| Formula | Space group | System | measured | Method | Result |
|---|---|---|---|---|---|
| YTaB4 | P6/mmm | (10-13) surface plane | - | r2SCAN | E_vac − EF 3.15 eV |
| Ag5Br2Cl4 | R-3m | - | - | rev-vdW-DF2 | E_f -0.43 eV per atom |
| Ti2NbH7 | P-3m1 | (10-11) surface plane | - | r2SCAN | E_vac − EF 4.07 eV |
| Sb2S5 (antimony(V) sulfide) | P21 | - | Sb2S5 (amorphous): density 4.12 g/cm³ | r2SCAN+rVV10 | crystal density 3.44 g cm⁻³; E_hull (compound itself excluded from the hull) 67 meV/atom; cohesive energy (E_coh) 3.16 eV per atom |
| Lu3HfN4 | Cmmm | - | - | r2SCAN | degree of current spin polarization (negative when minority-spin dominated) 0.00 %; ωp,min over all directions 5.10 eV; largest principal plasma frequency 5.42 eV; product of bulk resistivity and electron mean free path 18.0 10⁻¹⁶ Ω m²; ρ × λ (best axis) 17.3 10⁻¹⁶ Ω m²; worst-axis ρλ product 19.3 10⁻¹⁶ Ω m² |
| K2NpO4 | I4/mmm | - | - | r2SCAN+U | total magnetic moment per atom 0.00 Bohr magnetons per atom |
| Ca3Bi2Sc3Se4 | P-3m1 | (01-13) surface plane | - | r2SCAN+rVV10 | surface energy σ 0.72 J/m^2 |
| KTl2LaS3 | P21/m | - | - | DD-RSH-CAM with spin-orbit coupling | calculated DD-RSH-CAM direct–fundamental gap difference Eg,dir − Eg 0.23 eV |